Computed values

PBEsol predicts that Si: the Si(001) surface with 1 C and 2 H added, and 2 Si removed, structure 39d29a has an energy change from the start of 0.99 eV.